We ran r²SCAN on molybdenum disilicide (I4/mmm, no. 139) (C11b structure, uniaxial tension along [110], all other stress components relaxed) (remark: past the first instability in r2SCAN) and found that its Mo-Si bond length (most elongated bond of this type) under a tensile strain of 12.5% is 2.847 Å, its Mo-Si bond length (most elongated bond of this type) under a tensile strain of 15% is 2.897 Å, its Mo-Si bond length (most elongated bond of this type) under a tensile strain of 17.5% is 2.948 Å, its Mo-Si bond length (most elongated bond of this type) under a tensile strain of 20% is 3.000 Å, its Mo-Si bond length (most elongated bond of this type) under a tensile strain of 22.5% is 3.051 Å and its Mo-Si bond length (most elongated bond of this type) under a tensile strain of 25% is 3.102 Å.